At the r²SCAN on r²SCAN+rVV10 geometries level, an unsupported 6-cation-layer Hf₀.₅Zr₀.₅O₂ (110) slab cleaved from the tetragonal P42/nmc phase (orientation given in the axes of a 3.6 × 3.6 × 5.2 Å cell, Hf planes alternating with Zr planes, 1 HCl per surface, in-plane cell area 26 Å²) (remark: not checked against measurements; it may have no barrier to the lower form; only metastable) shows a specific surface energy (mean of both faces, relative to the crystal and free HCl at 0 K) of 0.88 J m⁻², an energy with respect to the bulk monoclinic (P21/c) phase and isolated HCl at 0 K of 352.8 meV per cation and an average adsorption energy E_ads per HCl molecule, referenced to the clean slab (negative if favourable) of -1.710 eV.
At the PBEsol on r²SCAN+rVV10 geometries level, a free-standing (110) slab of nonpolar orthorhombic (Pbcn) HfO₂ with 2 cation layers (clean slab, indexed to a 4.9 × 5.7 × 5.2 Å bulk cell) (remark: not checked against measurements) shows a specific surface energy (mean of both faces) of 1.38 J m⁻², an energy with respect to the bulk monoclinic (P21/c) phase of 975.9 meV per cation, an E_rel of the parent crystal (reference: bulk monoclinic P21/c) of 133.1 meV per cation and an absolute value of the vacuum-level discontinuity across the film of 0.00 eV.
At the PBEsol on r²SCAN+rVV10 geometries level, a free-standing (101) film of 2 cation layers cut from tetragonal (P42/nmc) ZrO2 (indexed on a 3.6 × 3.6 × 5.2 Å cell, with 4 H2O taken up on each face per 45 Å² cell) (remark: the same calculation in r2SCAN+rVV10 missed its lab check) shows a specific surface energy (mean of both faces, relative to the crystal and free H2O at 0 K) of -0.36 J m⁻² and an average adsorption energy E_ads per H₂O molecule, referenced to the clean slab (negative if favourable) of -1.066 eV.